First-principles data

compound, space group, theory, remark, result
BaLaSr2, P4/mmm, PET-OMAD-S (machine-learned potential), doubtful: it relaxed to a cell whose proportions differ from the given one's by over 8%, G_Hill 11.37 GPa; Hill-averaged Young's modulus 26.32 GPa; elastic tensor component C11 27.43 GPa; elastic tensor component C12 1.86 GPa; elastic tensor component C13 9.39 GPa; elastic tensor component C33 19.09 GPa
AuCuGa2Se3Te, Cm, DFT (PBEsol), -, G_Hill 22.20 GPa; Hill-averaged Young's modulus 59.72 GPa; maximum zone-centre vibrational frequency of the computational cell 241.2 cm-1; alloy formation enthalpy from the I-42m parent compounds AuCuGa2Te4 and AuCuGa2Se4 9.538 meV per atom; Poisson's ratio from the Hill-averaged bulk and shear moduli 0.345; longitudinal wave speed cL in a polycrystal 3.771 km/s
AlSc2Zr, P4/mmm, PET-MAD-S 1.6 (machine-learned potential), -, G_Hill 47.83 GPa; Hill-averaged Young's modulus 117.2 GPa; elastic tensor component C11 118.5 GPa; elastic tensor component C12 44.29 GPa; elastic tensor component C13 51.34 GPa; elastic tensor component C33 108.4 GPa
CaPtSi2, P63/mmc, DFT (PBEsol), -, G_Hill 35.14 GPa; Hill-averaged Young's modulus 91.76 GPa; elastic tensor component C11 187.0 GPa; elastic tensor component C12 149.1 GPa; elastic tensor component C13 43.01 GPa; elastic tensor component C33 58.83 GPa
KLiO4W, I-4, PET-OMat-S (machine-learned potential), -, G_Hill 13.33 GPa; Hill-averaged Young's modulus 32.60 GPa; elastic tensor component C11 47.50 GPa; elastic tensor component C12 12.98 GPa; elastic tensor component C13 12.99 GPa; elastic tensor component C33 19.64 GPa
Hf2MgZn, P4mm, MACE-MPA-0 (machine-learned potential), -, G_Hill 43.26 GPa; Hill-averaged Young's modulus 109.5 GPa; elastic tensor component C11 148.1 GPa; elastic tensor component C12 36.12 GPa; elastic tensor component C13 60.93 GPa; elastic tensor component C33 95.89 GPa
AlGaNb2Sb2, P-4m2, PET-OMat-S (machine-learned potential), -, G_Hill 52.06 GPa; Hill-averaged Young's modulus 135.7 GPa; elastic tensor component C11 144.5 GPa; elastic tensor component C12 120.1 GPa; elastic tensor component C13 77.11 GPa; elastic tensor component C33 195.8 GPa
Ga3AlSb3As, Pm, PET-OMat-S (machine-learned potential), -, G_Hill 29.46 GPa; Hill-averaged Young's modulus 73.14 GPa; maximum zone-centre vibrational frequency of the computational cell 317.3 cm-1; alloy formation enthalpy from the Pm parent compounds Ga3AlAs4 and Ga3AlSb4 26.38 meV per atom; Poisson's ratio from the Hill-averaged bulk and shear moduli 0.241; HV (empirical estimate) 4.449 GPa
Cd2Hg4SeS5, Cm, MACE-MPA-0+D3(BJ) (machine-learned potential), -, G_Hill 12.22 GPa; Hill-averaged Young's modulus 34.04 GPa; maximum zone-centre vibrational frequency of the computational cell 272.6 cm-1; alloy formation enthalpy from the Cmc21 parent compounds CdHg2S3 and CdHg2Se3 2.122 meV per atom; Poisson's ratio from the Hill-averaged bulk and shear moduli 0.394; longitudinal wave speed cL in a polycrystal 3.237 km/s
P4VZr3, P3m1, PET-OMat-S (machine-learned potential), -, G_Hill 78.90 GPa; Hill-averaged Young's modulus 198.8 GPa; elastic tensor component C11 211.1 GPa; elastic tensor component C12 92.65 GPa; elastic tensor component C13 101.8 GPa; elastic tensor component C33 228.6 GPa
Mo2S4Te2W, Cm, PET-OMat-S+D3(BJ) (machine-learned potential), -, G_Hill 35.31 GPa; Hill-averaged Young's modulus 88.59 GPa; Poisson's ratio from the Hill-averaged bulk and shear moduli 0.254
AlCu2InPt2Ti2, P-4m2, PET-OMat-S (machine-learned potential), -, G_Hill 39.58 GPa; Hill-averaged Young's modulus 109.1 GPa; elastic tensor component C11 236.6 GPa; elastic tensor component C12 71.02 GPa; elastic tensor component C13 140.7 GPa; elastic tensor component C33 171.4 GPa
O3RaSn, Pm-3m, DFT-LDA, -, G_Hill 101.6 GPa; Hill-averaged Young's modulus 252.2 GPa; elastic tensor component C11 295.2 GPa; elastic tensor component C12 95.92 GPa; elastic tensor component C44 102.9 GPa
S4SiSn, I-4, PET-OMAD-S (machine-learned potential), -, G_Hill 11.92 GPa; Hill-averaged Young's modulus 29.49 GPa; elastic tensor component C11 34.70 GPa; elastic tensor component C12 0.46 GPa; elastic tensor component C13 19.06 GPa; elastic tensor component C33 32.86 GPa
LaSiZr, P4/nmm, PET-OMAD-S (machine-learned potential), -, G_Hill 37.69 GPa; Hill-averaged Young's modulus 95.55 GPa; elastic tensor component C11 172.9 GPa; elastic tensor component C12 -24.44 GPa; elastic tensor component C13 49.43 GPa; elastic tensor component C33 125.1 GPa
FrTl2NbSeS3, Cm, PET-MAD-S 1.6 (machine-learned potential), -, G_Hill 6.29 GPa; Hill-averaged Young's modulus 16.18 GPa; maximum zone-centre vibrational frequency of the computational cell 423.4 cm-1; alloy formation enthalpy from the I-42m parent compounds FrTl2NbS4 and FrTl2NbSe4 -13.98 meV per atom; Poisson's ratio from the Hill-averaged bulk and shear moduli 0.287; longitudinal wave speed cL in a polycrystal 1.958 km/s